{"formula": "ordered Mg₀.₅Cd₀.₅Se", "sg": "P3m1, No. 156", "case": "(112̄0) slab, 8.6 Å thin film", "xc": "PBEsol", "EA [eV]": 4.03}
{"formula": "B1 magnesium monoxide", "case": "(001) slab, 6.3 Å thin film", "lab value": "MgO (Fm-3m): electron affinity 1 eV", "xc": "rSCAN", "EA [eV]": 1.41}
{"formula": "WS3", "sg": "P4/ncc", "case": "sheet, 2 layers", "xc": "PBE+rVV10L", "EA [eV]": 4.76}
{"formula": "ordered InP₀.₂As₀.₈", "sg": "I4̄, No. 82", "case": "(100) slab, 19.1 Å thin film", "xc": "PBEsol", "EA [eV]": 3.86}
{"formula": "BiSbTe₃", "case": "two-dimensional (2D) nanosheet", "xc": "HSEsol", "EA [eV]": 4.50}
{"formula": "α-Sn", "sg": "Fd-3m", "case": "(001) surface, 6.6 Å film, hydrogen-capped", "xc": "PBE", "EA [eV]": 4.09}
{"formula": "hexagonal lanthanum sesquioxide", "case": "(101̄1) slab, 11.8 Å thin film", "lab value": "La2O3 (P-3m1): electron affinity 1.9 eV", "xc": "HSE06@PBE", "EA [eV]": 0.98}
{"formula": "SnGeSiN₄", "sg": "P2₁/m, No. 11", "case": "(010) slab, 6.3 Å thin film", "xc": "PBE+D3(BJ)", "EA [eV]": 5.15}